First-principles data

crystal & system & theory & remark & result \\
\hline
wurtzite ZnO co-doped with Li (16.7% of cation sites) and In (16.7% of cation sites) & σ = 0, monodomain, single SQS configuration, Zn$_{32}$Li$_{8}$In$_{8}$O$_{48}$ & r²SCAN+rVV10 & not checked against measurements & elastic constant C$_{11}$ 164 GPa; elastic constant C$_{12}$ 103 GPa; elastic constant C$_{13}$ 92 GPa; elastic constant C$_{33}$ 124 GPa; elastic constant C$_{44}$ 35 GPa \\
wurtzite AlN co-doped with Li (12.5% of cation sites) and Ta (12.5% of cation sites) & σ = 0, monodomain, single SQS configuration, Al$_{36}$Li$_{6}$Ta$_{6}$N$_{48}$ & r²SCAN & not checked against measurements; the gap is narrow, which makes responses unsure & elastic constant C$_{11}$ 305 GPa; elastic constant C$_{12}$ 136 GPa; elastic constant C$_{13}$ 107 GPa; elastic constant C$_{33}$ 204 GPa; elastic constant C$_{44}$ 105 GPa \\
wurtzite GaN with 8.33% Nd on the cation sublattice & σ = 0, monodomain, single SQS configuration, Ga$_{44}$Nd$_{4}$N$_{48}$ & DFT-LDA & not checked against measurements & elastic constant C$_{11}$ 314 GPa; elastic constant C$_{12}$ 136 GPa; elastic constant C$_{13}$ 110 GPa; elastic constant C$_{33}$ 339 GPa; elastic constant C$_{44}$ 82 GPa \\
polar orthorhombic (Pca21) HfO2 with Gd on 12.5% of the cation sites and compensating vacancies on 3.12% of the O sites & (001) film at -2% biaxial strain, one quasi-random Hf28Gd4O62 cell, single domain, axis 1 the long one and 3 along the polarization as counted from fluorite & GGA-PBEsol & not checked against measurements & elastic constant C$_{11}$ 385 GPa; elastic constant C$_{22}$ 380 GPa; elastic constant C$_{33}$ 404 GPa; elastic constant C$_{23}$ 149 GPa; elastic constant C$_{13}$ 140 GPa; elastic constant C$_{12}$ 185 GPa \\
wurtzite AlN co-doped with Ca (16.7% of cation sites) and Si (16.7% of cation sites) & σ = 0, monodomain, single SQS configuration, Al$_{32}$Ca$_{8}$Si$_{8}$N$_{48}$ & DFT-LDA & not checked against measurements & elastic constant C$_{11}$ 308 GPa; elastic constant C$_{12}$ 133 GPa; elastic constant C$_{13}$ 108 GPa; elastic constant C$_{33}$ 292 GPa; elastic constant C$_{44}$ 89 GPa \\
wurtzite AlN with Ca on 16.7% of the cation sites and Ti on 16.7% of the cation sites & (0001) film at +1% biaxial strain, one quasi-random Al32Ca8Ti8N48 cell, single domain & GGA-PBEsol & not checked against measurements & elastic constant C$_{11}$ 264 GPa; elastic constant C$_{12}$ 124 GPa; elastic constant C$_{13}$ 110 GPa; elastic constant C$_{33}$ 203 GPa; elastic constant C$_{44}$ 84 GPa \\
P6_3mc AlN & (0001) thin film under -2% epitaxial strain, equal biaxial, single domain & r²SCAN & not checked against measurements & elastic constant C$_{11}$ 447 GPa; elastic constant C$_{12}$ 169 GPa; elastic constant C$_{13}$ 108 GPa; elastic constant C$_{33}$ 443 GPa; elastic constant C$_{44}$ 115 GPa \\
wurtzite Al$_{0.75}$Sc$_{0.25}$N co-doped with Ca (8.33% of cation sites) and Zr (8.33% of cation sites) & σ = 0, monodomain, single SQS configuration, Al$_{28}$Sc$_{12}$Zr$_{4}$Ca$_{4}$N$_{48}$ & DFT-LDA & not checked against measurements & elastic constant C$_{11}$ 273 GPa; elastic constant C$_{12}$ 156 GPa; elastic constant C$_{13}$ 138 GPa; elastic constant C$_{33}$ 166 GPa; elastic constant C$_{44}$ 94 GPa \\
wurtzite Al0.67Sc0.33N with Mg on 4.17% of the cation sites and Hf on 4.17% of the cation sites & stress-free, one quasi-random Al28Sc16Hf2Mg2N48 cell, single domain & r²SCAN+rVV10 & not checked against measurements & elastic constant C$_{11}$ 297 GPa; elastic constant C$_{12}$ 150 GPa; elastic constant C$_{13}$ 135 GPa; elastic constant C$_{33}$ 186 GPa; elastic constant C$_{44}$ 101 GPa \\
Ce-doped polar orthorhombic ZrO$_{2}$ (Pca2₁) with Ce on 12.5% of cation sites & σ = 0, Zr$_{28}$Ce$_{4}$O$_{64}$ SQS (one configuration), monodomain, direction 1 = longest axis, direction 3 = +P defined from the fluorite structure & r²SCAN & not checked against measurements & elastic constant C$_{11}$ 326 GPa; elastic constant C$_{22}$ 375 GPa; elastic constant C$_{33}$ 371 GPa; elastic constant C$_{23}$ 132 GPa; elastic constant C$_{13}$ 107 GPa; elastic constant C$_{12}$ 132 GPa \\
wurtzite GaN co-doped with Mg (8.33% of cation sites) and Ti (8.33% of cation sites) & σ = 0, monodomain, single SQS configuration, Ga$_{40}$Mg$_{4}$Ti$_{4}$N$_{48}$ & r²SCAN & not checked against measurements & elastic constant C$_{11}$ 330 GPa; elastic constant C$_{12}$ 132 GPa; elastic constant C$_{13}$ 102 GPa; elastic constant C$_{33}$ 338 GPa; elastic constant C$_{44}$ 88 GPa \\
wurtzite Al0.75Sc0.25N with As on 2.08% of the anion sites & stress-free, one quasi-random Al36Sc12N47As cell, single domain & r²SCAN & not checked against measurements & elastic constant C$_{11}$ 323 GPa; elastic constant C$_{12}$ 145 GPa; elastic constant C$_{13}$ 121 GPa; elastic constant C$_{33}$ 254 GPa; elastic constant C$_{44}$ 103 GPa \\
wurtzite GaN with 25% Y on the cation sublattice & σ = 0, monodomain, single SQS configuration, Ga$_{36}$Y$_{12}$N$_{48}$ & DFT-LDA & not checked against measurements & elastic constant C$_{11}$ 263 GPa; elastic constant C$_{12}$ 135 GPa; elastic constant C$_{13}$ 120 GPa; elastic constant C$_{33}$ 247 GPa; elastic constant C$_{44}$ 69 GPa \\
polar orthorhombic Hf$_{0.5}$Zr$_{0.5}$O$_{2}$ (space group Pca2_1) with 3.12% of the cations replaced by Y and 1.56% of the anions replaced by H & σ = 0, Zr$_{16}$Hf$_{15}$YO$_{63}$H SQS (one configuration), monodomain, direction 1 = longest axis, direction 3 = +P defined from the fluorite structure & r²SCAN+rVV10 & not checked against measurements & elastic constant C$_{11}$ 386 GPa; elastic constant C$_{22}$ 397 GPa; elastic constant C$_{33}$ 386 GPa; elastic constant C$_{23}$ 130 GPa; elastic constant C$_{13}$ 115 GPa; elastic constant C$_{12}$ 151 GPa \\
Pca2₁ HfO$_{2}$ with Ca on 3.12% and Nb on 6.25% of the cation sites & σ = 0, Hf$_{29}$Nb$_{2}$CaO$_{64}$ SQS (one configuration), monodomain, direction 1 = longest axis, direction 3 = +P defined from the fluorite structure & DFT-LDA & not checked against measurements & elastic constant C$_{11}$ 417 GPa; elastic constant C$_{22}$ 407 GPa; elastic constant C$_{33}$ 390 GPa; elastic constant C$_{23}$ 137 GPa; elastic constant C$_{13}$ 132 GPa; elastic constant C$_{12}$ 168 GPa \\
wurtzite Al$_{0.67}$Sc$_{0.33}$N co-doped with Zn (2.08% of cation sites) and Hf (2.08% of cation sites) & σ = 0, monodomain, single SQS configuration, Al$_{30}$Sc$_{16}$HfZnN$_{48}$ & DFT-LDA & not checked against measurements & elastic constant C$_{11}$ 304 GPa; elastic constant C$_{12}$ 160 GPa; elastic constant C$_{13}$ 142 GPa; elastic constant C$_{33}$ 179 GPa; elastic constant C$_{44}$ 100 GPa \\
wurtzite Al$_{0.67}$Sc$_{0.33}$N with 4.17% La on the cation sublattice & σ = 0, monodomain, single SQS configuration, Al$_{30}$Sc$_{16}$La$_{2}$N$_{48}$ & HSE & not checked against measurements & elastic constant C$_{11}$ 289 GPa; elastic constant C$_{12}$ 143 GPa; elastic constant C$_{13}$ 127 GPa; elastic constant C$_{33}$ 205 GPa; elastic constant C$_{44}$ 95 GPa \\
Pca2₁ ZrO$_{2}$ with In on 3.12% and Ta on 3.12% of the cation sites & σ = 0, Zr$_{30}$InTaO$_{64}$ SQS (one configuration), monodomain, direction 1 = longest axis, direction 3 = +P defined from the fluorite structure & HSE & not checked against measurements & elastic constant C$_{11}$ 336 GPa; elastic constant C$_{22}$ 399 GPa; elastic constant C$_{33}$ 392 GPa; elastic constant C$_{23}$ 129 GPa; elastic constant C$_{13}$ 95 GPa; elastic constant C$_{12}$ 129 GPa \\
wurtzite ZnO with Na on 8.33% of the cation sites and Y on 8.33% of the cation sites & stress-free, one quasi-random Zn40Na4Y4O48 cell, single domain & r²SCAN & not checked against measurements & elastic constant C$_{11}$ 176 GPa; elastic constant C$_{12}$ 111 GPa; elastic constant C$_{13}$ 99 GPa; elastic constant C$_{33}$ 157 GPa; elastic constant C$_{44}$ 34 GPa \\
Pca2₁ HfO$_{2}$ with 12.5% Sc on cation sites, compensated by vacancies on 3.12% of O sites & (111) layer strained biaxially by 0%, random alloy modelled by a single Hf$_{28}$Sc$_{4}$O$_{62}$ SQS, no domain walls, long axis as 1 and polarization direction as 3, fluorite taken as the nonpolar reference & GGA-PBEsol & not checked against measurements & elastic constant C$_{11}$ 362 GPa; elastic constant C$_{22}$ 379 GPa; elastic constant C$_{33}$ 380 GPa; elastic constant C$_{23}$ 127 GPa; elastic constant C$_{13}$ 111 GPa; elastic constant C$_{12}$ 143 GPa \\
wurtzite GaN with 41.7% Sc on the cation sublattice & single-domain (0001) epitaxial film, +1% biaxial strain, alloy modeled by one Ga$_{28}$Sc$_{20}$N$_{48}$ SQS & r²SCAN & not checked against measurements & elastic constant C$_{11}$ 266 GPa; elastic constant C$_{12}$ 133 GPa; elastic constant C$_{13}$ 122 GPa; elastic constant C$_{33}$ 179 GPa; elastic constant C$_{44}$ 82 GPa \\
wurtzite GaN with B on 8.33% of the cation sites & (0001) film at +3% biaxial strain, one quasi-random Ga44B4N48 cell, single domain & DFT-LDA & not checked against measurements & elastic constant C$_{11}$ 327 GPa; elastic constant C$_{12}$ 94 GPa; elastic constant C$_{13}$ 92 GPa; elastic constant C$_{33}$ 367 GPa; elastic constant C$_{44}$ 106 GPa \\
wurtzite GaN co-doped with Ca (8.33% of cation sites) and Ta (4.17% of cation sites) & σ = 0, monodomain, single SQS configuration, Ga$_{42}$Ca$_{4}$Ta$_{2}$N$_{48}$ & DFT-LDA & not checked against measurements & elastic constant C$_{11}$ 310 GPa; elastic constant C$_{12}$ 133 GPa; elastic constant C$_{13}$ 113 GPa; elastic constant C$_{33}$ 315 GPa; elastic constant C$_{44}$ 81 GPa \\
wurtzite GaN with B on 16.7% of the cation sites & stress-free, one quasi-random Ga40B8N48 cell, single domain & HSE & not checked against measurements & elastic constant C$_{11}$ 410 GPa; elastic constant C$_{12}$ 142 GPa; elastic constant C$_{13}$ 102 GPa; elastic constant C$_{33}$ 408 GPa; elastic constant C$_{44}$ 112 GPa \\
polar o-Hf$_{0.5}$Zr$_{0.5}$O$_{2}$ (Pca2_1) with a cation sublattice that is 6.25% W and 3.12% vacant, the vacancies compensating the W & σ = 0, Zr$_{15}$Hf$_{14}$W$_{2}$O$_{64}$ SQS (one configuration), monodomain, direction 1 = longest axis, direction 3 = +P defined from the fluorite structure & r²SCAN & not checked against measurements & elastic constant C$_{11}$ 268 GPa; elastic constant C$_{22}$ 345 GPa; elastic constant C$_{33}$ 339 GPa; elastic constant C$_{23}$ 106 GPa; elastic constant C$_{13}$ 68 GPa; elastic constant C$_{12}$ 97 GPa \\
Hf-substituted wurtzite ZnO (cation-site fraction 2.08%) with compensating cation vacancies (cation-site fraction 2.08%) & σ = 0, monodomain, single SQS configuration, Zn$_{46}$HfO$_{48}$ & GGA-PBEsol & not checked against measurements; the gap is narrow, which makes responses unsure & elastic constant C$_{11}$ 190 GPa; elastic constant C$_{12}$ 117 GPa; elastic constant C$_{13}$ 99 GPa; elastic constant C$_{33}$ 186 GPa; elastic constant C$_{44}$ 35 GPa \\
polar orthorhombic (Pca21) ZrO2 with Ga on 6.25% of the cation sites and compensating vacancies on 1.56% of the O sites & (111) film at +2% biaxial strain, one quasi-random Zr30Ga2O63 cell, single domain, axis 1 the long one and 3 along the polarization as counted from fluorite & r²SCAN+rVV10 & not checked against measurements & elastic constant C$_{11}$ 258 GPa; elastic constant C$_{22}$ 345 GPa; elastic constant C$_{33}$ 370 GPa; elastic constant C$_{23}$ 114 GPa; elastic constant C$_{13}$ 72 GPa; elastic constant C$_{12}$ 85 GPa \\
wurtzite AlN with 8.33% Cr on the cation sublattice & σ = 0, monodomain, single SQS configuration, Al$_{44}$Cr$_{4}$N$_{48}$ & HSE & not checked against measurements & elastic constant C$_{11}$ 344 GPa; elastic constant C$_{12}$ 190 GPa; elastic constant C$_{13}$ 122 GPa; elastic constant C$_{33}$ 328 GPa; elastic constant C$_{44}$ 116 GPa \\
Si-doped polar orthorhombic HfO$_{2}$ (Pca2₁) with Si on 6.25% of cation sites & (001) layer strained biaxially by -2%, random alloy modelled by a single Hf$_{30}$Si$_{2}$O$_{64}$ SQS, no domain walls, long axis as 1 and polarization direction as 3, fluorite taken as the nonpolar reference & r²SCAN & not checked against measurements & elastic constant C$_{11}$ 386 GPa; elastic constant C$_{22}$ 385 GPa; elastic constant C$_{33}$ 412 GPa; elastic constant C$_{23}$ 145 GPa; elastic constant C$_{13}$ 113 GPa; elastic constant C$_{12}$ 162 GPa \\
wurtzite AlN co-doped with Mg (25% of cation sites) and Ta (12.5% of cation sites) & single-domain (0001) epitaxial film, +2% biaxial strain, alloy modeled by one Al$_{30}$Mg$_{12}$Ta$_{6}$N$_{48}$ SQS & GGA-PBEsol & not checked against measurements & elastic constant C$_{11}$ 267 GPa; elastic constant C$_{12}$ 112 GPa; elastic constant C$_{13}$ 112 GPa; elastic constant C$_{33}$ 146 GPa; elastic constant C$_{44}$ 98 GPa \\
wurtzite GaN co-doped with Mg (8.33% of cation sites) and Ta (4.17% of cation sites) & σ = 0, monodomain, single SQS configuration, Ga$_{42}$Mg$_{4}$Ta$_{2}$N$_{48}$ & HSE & not checked against measurements & elastic constant C$_{11}$ 337 GPa; elastic constant C$_{12}$ 129 GPa; elastic constant C$_{13}$ 100 GPa; elastic constant C$_{33}$ 353 GPa; elastic constant C$_{44}$ 92 GPa \\
wurtzite GaN co-doped with Ca (8.33% of cation sites) and Ti (8.33% of cation sites) & σ = 0, monodomain, single SQS configuration, Ga$_{40}$Ca$_{4}$Ti$_{4}$N$_{48}$ & GGA-PBEsol & not checked against measurements & elastic constant C$_{11}$ 288 GPa; elastic constant C$_{12}$ 127 GPa; elastic constant C$_{13}$ 102 GPa; elastic constant C$_{33}$ 288 GPa; elastic constant C$_{44}$ 76 GPa \\